First-principles data

According to PBE, the point defect W(Ti) in ordered Hf0.5Ti0.5Si2 (F222, no. 22) (1 out of 6) has a unit-cell parameter a of 4.925 Å, a lattice parameter b of 8.449 Å, a unit cell dimension c of 8.742 Å, an average distance from the impurity site to the 10 nearest atoms of 2.746 Å and a relative change in mean atomic volume of -0.617 %.
According to r2SCAN, Cu6GaSn (P-6m2, no. 187) has a unit-cell parameter a of 5.340 Å and a unit cell dimension c of 4.246 Å.